amorphous-phase InGaZnO4, O atom (bonded to 3 In; 2.80 Å from the defect) at an O vacancy holding one H (charge +1; as H on metal; the missing O was bonded to 2 In and 1 Ga; nearest metals Ga at 1.9 Å, In at 2.1 Å, In at 2.7 Å, In at 3.5 Å and In at 3.6 Å) / r2SCAN meta-GGA (remark: not checked against measurements; a learned potential made the glass; without the cell's charged background, about 0.2 eV higher per unit of positive charge; with the core hole its sign may differ) / initial-state O 1s core-level binding energy shift relative to the O average in the defect-free film: -0.26 eV / O 1s BE shift (initial state only, same atom, defective minus pristine): 0.27 eV